Computed values

Ca<sub>2</sub>Pt<sub>6</sub>Pd<sub>2</sub>P (Cm, No. 8), substitutional Ga on the Pt site (8-fold site), 1 in 18
functional: GGA-PBEsol
electronic DOS in a window of about ±0.4 eV centered on the Fermi energy: 0.455 states/eV per atom

Ag<sub>2</sub>ZnSiTe<sub>4</sub> (I-42m, No. 121), neutral Ag vacancy, 32-atom cell, from the pure elements
functional: HSE
remark: doubtful: it includes the strain energy of another functional's geometry
formation enthalpy: 0.8 eV

Cs<sub>2</sub>RbIn<sub>9</sub> (I-4m2, No. 119)
functional: r²SCAN
E<sub>form</sub>: -0.3 eV/atom

Sc<sub>5</sub>NO<sub>5</sub> (C2/m, No. 12)
functional: SevenNet-0 (machine-learned potential)
cell volume per atom: 12 Å³ per atom

Y9In3N2 (P-3m1), Pb substituting for In (site 2 of 2), 1 in 6
functional: GGA-PBEsol
ΔE<sub>sub</sub>: 0.0 eV

Mo<sub>3</sub>N<sub>2</sub> (R-3c, No. 167)
functional: BEEF-vdW
electronic DOS in a window of about ±0.2 eV centered on the Fermi energy: 0.591 states/eV per atom

Ga<sub>6</sub>P<sub>4</sub>AsSb (P3m1, No. 156), substitutional Ge on the P site (site 4 of 4), 1 in 16
functional: r²SCAN+D3(BJ)
remark: doubtful
theoretical largest eigenvalue gap in the neighborhood of the Fermi level: 0.499 eV

Ti<sub>3</sub>VN<sub>4</sub> (Cmmm, No. 65), neutral vanadium-on-Ti antisite defect (site 1 of 2), 32-atom cell
functional: HSE
electronic DOS in a window of about ±0.4 eV centered on the Fermi energy: 0.372 states/eV per atom

VMnFeCo (F-43m, No. 216), neutral Co vacancy, 32-atom cell
functional: r²SCAN
remark: doubtful
electronic DOS in a window of about ±0.4 eV centered on the Fermi energy: 0.378 states/eV per atom
degree of spin polarisation around E<sub>F</sub>: 21.69 %
net spin magnetization integrated over the cell: 37.01 Bohr magnetons
largest atomic spin magnetic moment: 3.212 Bohr magnetons

YMn2Ga2C (P4/mmm), Va_Mn (q = 0), 24-atom simulation cell
functional: PBEsol+DMFT
maximum long-time d-shell magnetic moment in the paramagnetic phase: 1.927 Bohr magnetons
largest equal-time local magnetic moment of any d shell: 2.598 Bohr magnetons

Y<sub>2</sub>Ni<sub>3</sub>Cu (10-10) (P6<sub>3</sub>/mmc, No. 194), 4.4 Å film
functional: r²SCAN
mean nearest-neighbor separation: 2.506 Å
film thickness (nucleus to nucleus): 3.207 Å
minimum interatomic distance: 2.293 Å

ordered As<sub>2</sub>Te<sub>0.5</sub>S<sub>2.5</sub> (Cm, No. 8)
functional: r²SCAN+D3(BJ)
cell volume per atom: 23 Å³ per atom

FeRhCo2 (I-4m2), (100) surface, 3.6 Å film
functional: r²SCAN
surface energy γ: 2.3 J/m^2

ThPo2Br2 (C2/m), (001) surface, 13.5 Å film
functional: GGA-PBEsol
EA: 4.9 eV

CrCoP (Pnma, No. 62)
functional: PBEsol+DMFT
maximum long-time d-shell magnetic moment in the paramagnetic phase: 1.275 Bohr magnetons
largest equal-time local magnetic moment of any d shell: 2.324 Bohr magnetons

NiCu<sub>3</sub> (R-3m, No. 166), substitutional Au on the Cu site (site 3 of 4), 4.17% Au
functional: GGA-PBEsol
remark: doubtful: differences from other cells or methods may come from unequal k-meshes, smearings or other settings
electronic DOS in a window of about ±0.4 eV centered on the Fermi energy: 0.652 states/eV per atom

Ta4AlGe (P4/mcc), Ti substituting for Ta, 1 in 16
functional: optPBE-vdW
electronic DOS in a window of about ±0.4 eV centered on the Fermi energy: 0.621 states/eV per atom

Ni<sub>10</sub>Si<sub>2</sub>SeS<sub>3</sub> (Amm2, No. 38)
functional: rev-vdW-DF2
cell volume per atom: 13 Å³ per atom

Ta3WMo2, (100) film, about 9 Å thick (on the ordered crystal's own axes)
functional: HSE
electronic DOS in a window of about ±0.2 eV centered on the Fermi energy: 0.660 states/eV per atom

TiNb<sub>2</sub>Mo<sub>3</sub> (010) (Cmm2, No. 35), 4.5 Å film
functional: r²SCAN+D3(BJ)-ATM
surface energy γ: 2.8 J/m^2

HfZrTiPd<sub>2</sub>Ni<sub>2</sub>As<sub>4</sub> (Pm, No. 6), neutral As vacancy (7-fold site), 44-atom cell, from the pure elements
functional: r²SCAN
formation enthalpy: 3.3 eV

MnFe<sub>2</sub>Si (Fm-3m, No. 225), substitutional Be on the Fe site, 25% Be
functional: HLE17
electronic DOS in a window of about ±0.4 eV centered on the Fermi energy: 0.666 states/eV per atom
degree of spin polarisation around E<sub>F</sub>: -33.07 %
net spin magnetization integrated over the cell: 11.25 Bohr magnetons
largest atomic spin magnetic moment: 3.083 Bohr magnetons

magnesium sulphate (110) (I4<sub>1</sub>/amd, No. 141), 4.7 Å film
functional: HISS
ionization potential (IP): 10.0 eV

ZnCd<sub>5</sub>Se<sub>3</sub>Te<sub>2</sub>S (Pm, No. 6)
functional: LDA
remark: doubtful: it includes the strain energy of another functional's geometry
E<sub>form</sub>: -0.5 eV/atom

Ga<sub>2</sub>AlNAs<sub>2</sub> (010) (Cm, No. 8), 3.7 Å film
functional: GGA-PBEsol
theoretical minimum vertical band gap: 2.236 eV

L11 PtCu, substitutional Cd on the Pt site, 6.25% Cd
functional: r²SCAN+SOC
electronic DOS in a window of about ±0.4 eV centered on the Fermi energy: 0.456 states/eV per atom

HfTaNbC<sub>3</sub> (P4mm, No. 99), neutral C vacancy (next to 4 Nb and 2 Ta), 48-atom cell, from the pure elements
functional: PET-OMat-S (machine-learned potential)
formation enthalpy: 0.1 eV

Ca<sub>3</sub>MnNiO<sub>6</sub> (R-3c, No. 167), neutral Ni vacancy, 44-atom cell
functional: GGA-PBEsol
remark: not the ground state
net spin magnetization integrated over the cell: 16 Bohr magnetons
largest atomic spin magnetic moment: 2.320 Bohr magnetons

Mn3Si4 (I4/mmm), (101) surface, 8.5 Å film
functional: r²SCAN
electronic DOS in a window of about ±0.2 eV centered on the Fermi energy: 0.390 states/eV per atom
degree of spin polarisation around E<sub>F</sub>: -34.97 %
largest atomic spin magnetic moment: 3.689 Bohr magnetons

KCrS<sub>2</sub>O<sub>8</sub> (P-3, No. 147), substitutional F on the O site (4-fold site), 1 in 24
functional: DD-r²SCANH
theoretical largest eigenvalue gap in the neighborhood of the Fermi level: 4.587 eV
theoretical energy of the lowest unoccupied state relative to the highest occupied state: 1.009 eV
net spin magnetization integrated over the cell: 10 Bohr magnetons
largest atomic spin magnetic moment: 2.893 Bohr magnetons

Ti<sub>4</sub>CP<sub>2</sub>N (P-3m1, No. 164), substitutional As on the P site, 1 in 8
functional: r²SCAN
cell length a: 3.178 Å
lattice parameter c: 11.39 Å
mean distance between the dopant and its 6 nearest neighbours: 2.543 Å
ΔV<sub>atom</sub>/V<sub>atom</sub>: 0.682 %

L10 CoPt (P4/mmm, No. 123), substitutional Mn on the Co site, 25% Mn
functional: mBEEF
electronic DOS in a window of about ±0.4 eV centered on the Fermi energy: 0.668 states/eV per atom
degree of spin polarisation around E<sub>F</sub>: -29.62 %
net spin magnetization integrated over the cell: 11.14 Bohr magnetons
largest atomic spin magnetic moment: 3.795 Bohr magnetons